interstitial oxygen in amorphous Ga2O3, at a site where it rests at charge 0 as a peroxide ion, with O bonded to Ga at 2.14 Å, Ga at 2.16 Å, and O bonded to Ga at 1.84 Å, Fermi level at the conduction band minimum, against ½O2 by HSE06 (relaxed in HSE06) (remark: a learned potential made the glass; not checked against measurements, and a related check on crystals missed; one site in one model; a lower form of another sort isn't counted) -> energy required to form the defect in charge state -1 -0.69 eV
Ir(C2H4)2Cp adsorbed on Ir(211) by optB88-vdW//rev-vdW-DF2 (remark: the same calculation in rev-vdW-DF2 missed its lab check; an adsorbate's ring lies on the surface, and has nearly left its metal; some starts fell apart, so it may be short-lived) -> formation energy (against Ir(C2H4)2Cp(g)) -4.73 eV, E_form (ref. Ir(s), CH4(g), H2(g)) 6.02 eV
N on Si's site near the interface of SiO2 on Si(001), 8.9 Å into the Si from interface 1, at a site bonded to 4 Si, Fermi level at the VBM of Si, against N2 molecules and Si by HSE06 (remark: one site in one model; not checked against measurements) -> formation energy of the +1 charge state 1.15 eV, formation energy of the 0 charge state 1.59 eV, formation energy of the -1 charge state 2.51 eV
SiH3SiH2SiH2_ad on the NiSi(111) facet terminated by both Ni and Si and already bearing PF3 at a surface density of 2.6 nm⁻², surface cell area 1.16 nm² by optB88-vdW//rev-vdW-DF2 (remark: the same calculation in rev-vdW-DF2 missed its lab check on clean surfaces) -> formation energy relative to SiH4(g) and H2(g) -0.90 eV, ΔE_ads relative to the clean surface (positive = weaker adsorption) 0.10 eV
interstitial H near the HfO2/GaN(0001) interface, 2.4 Å into the GaN from interface 2, the N face, (000-1), of GaN against HfO2, bonded to 1 N at charge +1, bonded to 3 Ga at charge -1, Fermi level at the VBM of GaN, against H2 molecules by r²SCAN (remark: one site in one model; not checked against measurements) -> formation energy of the 0 charge state 2.75 eV, formation energy of the -1 charge state 3.70 eV
a-InGaZnO (In:Ga:Zn = 10:1:1) with one O atom replaced by Cl, O site, d(In–O) = 2.01, 2.12, 2.14 Å in the defect-free cell, EF = E_CBM, chemical potentials from ½Cl2 and ½O2 by HISS (remark: a learned potential made the glass; not checked against measurements; one site in one model; includes a lasting rearrangement of the glass) -> energy required to form the defect in charge state +1 1.34 eV
interstitial O in amorphous In-Ga-Zn-O with an In:Ga:Zn atomic ratio of 1:2:1, at a site where it rests at charge 0 as a peroxide ion, with O bonded to Ga at 1.91 Å, Zn at 1.94 Å, and O bonded to Ga at 1.87 Å, Fermi level at the conduction band minimum, against ½O2 by HSE06 (remark: a learned potential made the glass; not checked against measurements, and a related check on crystals missed; one site in one model; includes a lasting rearrangement of the glass) -> energy required to form the defect in charge state -2 -1.42 eV
BH2 on Rh(100) by optB88-vdW//rev-vdW-DF2 (remark: the same calculation in rev-vdW-DF2 missed its lab check) -> formation energy relative to BH3(g) and H2(g) -2.46 eV